Calculated properties

[DFT-r2SCAN] Al substituting for Rh at the coincidence interface of RhAl(110) with O-terminated α-quartz SiO2(0001), substituting on the most open Rh site, one antisite atom per 1.25 nm², matched at 10:6 surface cells, rotated by 0°, SiO2 strained by 0.9% and -1.1% (remark: not checked against measurements; an idealized interface, with no sites tried inside the SiO2; the partner has distorted): E_seg relative to a substitutional site in bulk RhAl (negative if bound) = -5.65 eV
[RPBE] S→Al substitution (S in place of Al) at the Σ3 (112)[1-10] symmetric tilt GB in CsCl-structure RhAl, one solute per 0.87 nm² of boundary area (remark: not checked against measurements): E_seg at the most stable segregation site, relative to a substitutional site in bulk RhAl (negative if bound) = -1.10 eV